Calculations on O12 V2 W3 [Pbcn] with PBEsol yield a ΔH<sub>f</sub> of -2.20 eV per atom.

Calculations on Pb1 Te2 Zn1 [R-3m] with PBEsol yield a N(E) within ~0.2 eV of E<sub>F</sub> of 0.224 states/eV per atom and a mean Fermi speed of 6.030 10⁵ m/s.

With GLLB-SC, we obtain for Mg1 Pb1 S2 [P3m1] (pressurized to 8 GPa) a directional harmonic mean hole mass ⟨1/m<sub>h</sub>*⟩⁻¹ of 0.579 mₑ.

Calculations on F6 Fe2 Pb1 [P-31m] with PBEsol yield an atomic volume of 14.5 Å³ per atom.

With HSE06, we obtain for Au1 Pd5 Sn3 [P6<sub>3</sub>/mcm] (pressurized to 7.5 GPa) an atomic volume of 16.3 Å³ per atom.

Calculations on Ba1 Ge1 O5 Zr1 [C2/c] with r²SCAN yield an atomic volume of 15.1 Å³ per atom.

With PBEsol, we obtain for CaAuBi [P4/nmm] a lowest zone-centre optic mode frequency (negative when imaginary) of 27.55 cm-1.

Calculations on Cu4 Ir1 [Immm] with SevenNet-l3i5 (machine-learned potential) (remark: without LO-TO splitting) yield a top zone-centre optical mode of 229 cm-1.

With SevenNet-l3i5 (machine-learned potential), we obtain for Co4 Ga2 Ni1 Rh1 [R-3m] an atomic volume of 12.0 Å³ per atom.

With mBEEF, we obtain for Ca1 In1 Si2 Zn1 [I-4m2] a N(E) within ~0.2 eV of E<sub>F</sub> of 0.268 states/eV per atom.

With HSE06, we obtain for Ag1 Au3 Bi2 In2 [Pmmm] a N(E) within ~0.4 eV of E<sub>F</sub> of 0.337 states/eV per atom.

With r²SCAN, we obtain for Al1 Co4 Nb1 [F-43m] an atomic volume of 11.9 Å³ per atom.

Calculations on Ag2 Ba1 Ge1 S3 Se1 [P2<sub>1</sub>] ((100) plane strained biaxially by -3%) with PBEsol yield an atomic volume of 23.4 Å³ per atom.

With MACE-MPA-0 (machine-learned potential), we obtain for Ba2 O5 Sc2 [C2/m] a lowest zone-centre optic mode frequency (negative when imaginary) of 78.62 cm-1.

With SCAN, we obtain for lithium hexafluoromolybdate(IV) [P312] a magnetic moment of 0.22 Bohr magnetons per atom.

Calculations on I2 Pd1 Te1 [P2<sub>1</sub>/m] with v2-sregTM (remark: doubtful: this method may have relaxed the cell to another structure than the given one) yield a N(E) within ~0.2 eV of E<sub>F</sub> of 0.082 states/eV per atom.